Computed values

TiSn₃S₂Se₆ [P3m1, no. 156], substitutional scandium on the titanium site, substituted fraction x = 1/4; r2SCAN+D3(BJ) (remark: doubtful: the moment doesn't fit the electron count, so bands are partly filled on this k-mesh); net spin moment of the cell 0.556 μB; largest spin moment on one atom 0.055 μB